DFT results

Calculations on P-phase Cu₂MoS₄ with r2SCAN meta-GGA (remark: signs depend on the cell's orientation) yield a d14 coefficient for second-harmonic generation of 11.1 pm/V.

With r2SCAN + SOC, we obtain for electrons in SrGa2P2 [R-3m] (remark: The undoped crystal's own electrons and holes change the coefficient by 10 μV/K or more up to 10¹⁹ per cm³ at 600 K and up to 10¹⁹ at 900 K, and the second set's often at heavier doping and lower temperature too. Those values hang on the gap, and on giving electrons and holes the same relaxation time. r2SCAN usually makes a gap too narrow. HSE06 gives these bands a gap of 0.56 eV) a Seebeck coefficient at 600 K and a carrier concentration of 1e+18 cm⁻³ of -81 μV K⁻¹, a Seebeck coefficient at 600 K and a carrier concentration of 1e+19 cm⁻³ of -378 μV K⁻¹, a Seebeck coefficient at 600 K and a carrier concentration of 1e+20 cm⁻³ of -229 μV K⁻¹ and a Seebeck coefficient at 600 K and a carrier concentration of 1e+21 cm⁻³ of -79 μV K⁻¹.

Calculations on Ag₂In₂SeS₃ [No. 5] with r2SCAN+rVV10 yield an rms vibrational amplitude of Ag in the a direction at 298 K of 0.201 Å, an Ag rms displacement from equilibrium along b, ⟨u_b²⟩^(1/2), at 298 K of 0.213 Å, a √⟨u_c²⟩ of Ag at 298 K of 0.189 Å, an rms vibrational amplitude of In in the a direction at 298 K of 0.131 Å, an In rms displacement from equilibrium along b, ⟨u_b²⟩^(1/2), at 298 K of 0.136 Å and a √⟨u_c²⟩ of In at 298 K of 0.134 Å.

Calculations on Sm2Zr2O7 [Fd-3m] with r2SCAN meta-GGA (remark: without LO-TO splitting) yield a maximum zone-center phonon frequency (no LO-TO splitting) of 763 1/cm.